Within DFT (PBEsol), LuCu2 (#74) (remark: not checked against measurements) is found to have an electron-phonon coupling constant λ of 0.344, a transport electron-phonon coupling constant λ_tr (along a) of 0.372, a transport electron-phonon coupling constant λ_tr (along b) of 0.319, a transport electron-phonon coupling constant λ_tr (along c) of 0.351 and a logarithmic average phonon energy ω_log of 10.1 meV.

Within r²SCAN+rVV10, the reaction La* + NMe3(g) → La(NMe3)* at a top La atom (originally bonded to 8 Cl) on LaCl3(10-10) slab (in-plane supercell area: 1.96 nm2) (remark: not checked against measurements) is found to have a reaction energy of the ligand's uptake of -1.00 eV.

Within r²SCAN+rVV10, 6-layer WS2 in the AbA–BcB–CaC–AbA–CaC–BcB stacking order (bottom to top) (stacking listed bottom to top, anions in uppercase) (remark: not checked against measurements) is found to have a share of the valence band maximum on layer 6 from the bottom of 3 %, a conduction band minimum relative to the vacuum above (at K) of -4.043 eV, a share of the conduction band minimum on layer 1 from the bottom of 100 %, a share of the conduction band minimum on layer 2 from the bottom of 0.00 %, a share of the conduction band minimum on layer 3 from the bottom of 0.00 % and a share of the conduction band minimum on layer 4 from the bottom of 0.00 %.

Within HSE06 on r²SCAN geometries, an O atom (bonded to 1 In and 3 Zn; 3.05 Å from the defect) at interstitial H (charge -1; as H on metal; nearest metals Zn at 1.6 Å, In at 1.9 Å, Zn at 2.2 Å, In at 3.2 Å and In at 3.2 Å) in indium zinc oxide (amorphous, 1 In per 1 Zn) (remark: such values missed their lab check; a learned potential made the glass; usually not the lowest form at this charge; the sign means little, as η is near 1) is found to have a quadrupole coupling C_Q of ¹⁷O of -0.95 MHz.